Calculated properties

Ag₂CdF₄ (silver cadmium fluoride) (Cmmm) | r2SCAN | distance to the convex hull: 83 meV atom⁻¹ | energy of cohesion: 3.12 eV per atom | D_calc: 5.62 g/cm³
Zn₂SnTe₄ (zinc tin telluride) (P4̄2m) | r²SCAN+rVV10 | perceptual lightness L*: 63 | a* coordinate in CIELAB color space: 1 | CIELAB b*: -5 | metric chroma C*ab: 5